Computed values

HSE06 run on BeZn₄Se₅ in R3m finished: theoretical direct band gap = 2.755 eV
evGW0@r2SCAN run on BiSbTe5 in Cm, -1% uniaxial strain along [010] finished: theoretical direct band gap = 0.893 eV
HSE12 run on InGa₃AsP₃ in R3m finished: theoretical direct band gap = 1.915 eV
PBEsol run on InBiSe2 in R3m finished: theoretical direct band gap = 0.708 eV
HSE06 run on KTlInNbTe₄ in I222 finished: theoretical direct band gap = 1.611 eV
N12-SX run on high-temperature Ru₂Ge₃, +1.5% equibiaxial strain in (001) finished: theoretical direct band gap = 0.875 eV; vs expt.: unstrained Ru2Ge3 (tetragonal high-temperature phase, P-4c2): band gap = 0.34 eV (high-temperature phase, gap derived from resistivity, resistivity vs temperature)
HSE06 run on GaAlSe₃ in R3c finished: theoretical direct band gap = 1.100 eV
TM run on Ba2Ta2O7 in Imma finished: theoretical direct band gap = 3.364 eV